r2SCAN run on ordered In0.75Al0.25N (Amm2, No. 38), neutral O_i defect, supercell size: 32 atoms finished: calculated largest Eg near the Fermi energy = 0.706 eV, calculated HOMO-LUMO energy gap ΔEHL = 0.706 eV
HSE06 run on AlNaK2P2 (Ibam, No. 72) finished: calculated largest Eg near the Fermi energy = 2.360 eV, calculated HOMO-LUMO energy gap ΔEHL = 2.360 eV